First-principles data

vdW-DF2 run on Co2Se3 [#11] finished: density of electronic states g(E) within roughly 0.2 eV on either side of the Fermi level = 0.537 states/eV per atom
DFT (PBEsol) run on Ag4ScSr2YZn4 [#12] finished: volume per atom = 22.0 Å³ per atom
LAK run on Ag5F4I [#87] finished: theoretical energy gap = 0.80 eV
DFT-LDA run on Ag2LaPb2 [#139] finished: density of electronic states g(E) within roughly 0.2 eV on either side of the Fermi level = 0.298 states/eV per atom
DFT (PBEsol) run on AlNaSe4Zn2 [#121] finished: VRH shear modulus G = 15.81 GPa, E_VRH = 43.01 GPa, elastic modulus C11 = 70.11 GPa, elastic modulus C12 = 42.81 GPa, elastic modulus C13 = 44.56 GPa
SevenNet-0 (machine-learned potential) run on Al4CdOSb4 [#160] finished: minimum optical phonon frequency ω_min at the Γ point (imaginary modes negative) = -59.16 cm^-1
r2SCAN meta-GGA run on PtZr3 [#63] finished: E_f = -0.62 eV per atom
r2SCAN meta-GGA run on Rh2Pd3 [R-3m], at 6 GPa finished: volume per atom = 14.1 Å³ per atom
rVV10+U+SOC run on L12 ErPt3 (remark: doubtful) finished: density of electronic states g(E) within roughly 0.2 eV on either side of the Fermi level = 0.687 states/eV per atom
DFT (PBEsol) run on Al2FeIr2MnTi2 [#115], using the Hf2MnFeIr2Al2 cell parameters finished: average distance from each atom to its closest neighbor = 2.651 Å, mean Ti-site bond distance (CN = 8) = 2.655 Å
WC run on Pb5HgSeTe5 [P3m1] (remark: doubtful: it includes the strain energy of another functional's geometry) finished: E_f = -0.31 eV per atom
DFT (PBEsol) run on GaFe [P4/mmm], on the lattice of PtFe finished: theoretical energy gap = 0.00 eV
HSE06 hybrid DFT run on Cs4IrS4 [#12] (remark: not the ground state) finished: volume per atom = 36.6 Å³ per atom
DFT (PBEsol) run on ordered In0.2Al0.8As0.8Sb0.2 [#119] finished: volume per atom = 25.1 Å³ per atom
SevenNet-0 (machine-learned potential) run on Mg6O8Ti [#225] (remark: without LO-TO splitting) finished: highest optical phonon frequency at Γ = 612 cm^-1
AM05 run on Be4FeSn [#216] finished: E_f = -0.03 eV per atom
DFT (PBEsol) run on C4CoFeMn2 [#82], ε_[001] = -1.2%, uniaxial finished: volume per atom = 9.4 Å³ per atom
DFT (PBEsol) run on FeIr4In3 [P4/mmm], on the lattice of FeIr4Al3 finished: magnetic moment = 0.49 μB per atom
PET-OMAD-S (machine-learned potential) run on Ag2As4Cd2LaSc [#156] finished: E_f = -0.58 eV per atom
DFT (PBEsol) run on LaLuP2 [#166] finished: density of electronic states g(E) within roughly 0.2 eV on either side of the Fermi level = 0.133 states/eV per atom
r2SCAN+D3(BJ) run on Mo3SSe5 [#8], (001)-plane biaxial strain: +0.75% finished: direction-averaged hole mass mh (harmonic mean) = 0.889 m₀, strain energy Es = 0.700 meV per atom, half-trace of the in-plane stress tensor (compression negative) = 0.899 GPa
DFT (PBEsol) run on Cu4Pd5 [#139], (100)-plane biaxial strain: +2% finished: volume per atom = 13.5 Å³ per atom
HSE06 hybrid DFT run on MoS3Sr [#221], P = 6 GPa finished: theoretical energy gap = 0.00 eV
r2SCAN meta-GGA run on AgCu2PTe4 [#121] finished: VRH shear modulus G = 21.65 GPa, E_VRH = 57.37 GPa, elastic modulus C11 = 74.79 GPa, elastic modulus C12 = 45.85 GPa, elastic modulus C13 = 46.07 GPa, elastic modulus C33 = 67.34 GPa